Calculated properties

HfZrO4 (space group Pmmn) by PBE (remark: doubtful) → directional harmonic mean hole mass ⟨1/mh*⟩⁻¹ 1.264 m₀
Cs2Ge2Cl3Br3 (space group Cm) by LDA (remark: doubtful: the gap is so narrow that the bands may be inverted) → directional harmonic mean hole mass ⟨1/mh*⟩⁻¹ 0.029 m₀
ordered In0.625Al0.375N (space group P3m1), under biaxial strain of +0.8% in the (0001) plane by PBE → directional harmonic mean hole mass ⟨1/mh*⟩⁻¹ 0.278 m₀, E_strain 1.325 meV per atom, ⟨σ∥⟩ (tension positive) 2.147 GPa
trigonal Te by r²SCAN → directional harmonic mean hole mass ⟨1/mh*⟩⁻¹ 0.244 m₀, Voigt–Reuss–Hill shear modulus 11.58 GPa, Young's modulus (Voigt–Reuss–Hill average) 28.17 GPa, single-crystal elastic constant C11 21.09 GPa, single-crystal elastic constant C12 5.40 GPa [experimental value: hole mass 0.19 m_e, shear modulus 16 GPa (trigonal), Young's modulus 41.2 GPa (291 K), C11 33 GPa (single crystal), C12 8.6 GPa (trigonal, single crystal, constant electric field)]
Tl3AsSe2S (space group Cm) by PBEsol → directional harmonic mean hole mass ⟨1/mh*⟩⁻¹ 0.440 m₀
Ta2O5 (space group Pmm2), under biaxial strain of +1.2% in the (001) plane by PW91 → directional harmonic mean hole mass ⟨1/mh*⟩⁻¹ 1.852 m₀
Cs2O (space group R-3m), shear strain of +1.5% between the [0001] and [1-100] directions by revPBE+D3(BJ) (remark: doubtful: it relaxed to a cell whose proportions differ from the given one's by over 8%) → directional harmonic mean hole mass ⟨1/mh*⟩⁻¹ 2.688 m₀, E_strain 0.068 meV per atom, shear component of the stress tensor 0.038 GPa
Ti2HfBa3O9 (space group P4/mmm) by PBE (remark: doubtful) → directional harmonic mean hole mass ⟨1/mh*⟩⁻¹ 1.217 m₀
Al2Ga4SbPAs4 (space group C2), under biaxial strain of -2% in the (001) plane by LDA → directional harmonic mean hole mass ⟨1/mh*⟩⁻¹ 0.114 m₀
Si3GeN4SeO (space group P1), under biaxial strain of -1.5% in the (100) plane by PBEsol (remark: doubtful) → directional harmonic mean hole mass ⟨1/mh*⟩⁻¹ 1.419 m₀
NaLaTi2O6 (space group P4/mmm), on the lattice of NaLaZr2O6 by LAK (remark: doubtful) → directional harmonic mean hole mass ⟨1/mh*⟩⁻¹ 1.411 m₀
HfAl2CaO6 (space group Imm2) by PBE → directional harmonic mean hole mass ⟨1/mh*⟩⁻¹ 1.186 m₀